D024 HfPd3 (P63/mmc)
functional: DFT (r2SCAN)
resistivity at 300 K: 12 μΩ cm

orthorhombic Sc2ZrN2 (Immm)
functional: DFT-PBEsol
resistivity at 300 K: 20 μΩ cm

rhombohedral HfZr4C5 (R-3m)
functional: DFT (r2SCAN)
resistivity at 300 K: 17 μΩ cm

Ti2CuGe4 (Cmcm)
functional: DFT (r2SCAN)
resistivity at 300 K: 36 μΩ cm

cubic Ti4Co7Si6 (Im-3m)
functional: DFT (r2SCAN)
resistivity at 300 K: 169 μΩ cm

orthorhombic LaZn2 (Imma)
functional: DFT (r2SCAN)
resistivity at 300 K: 82 μΩ cm

hexagonal Hf3GaC2 (P6_3/mmc)
functional: DFT (r2SCAN)
resistivity at 300 K: 21 μΩ cm

orthorhombic LaTe3 (lanthanum tritelluride) (Cmcm)
functional: DFT-PBEsol
resistivity at 300 K: 32 μΩ cm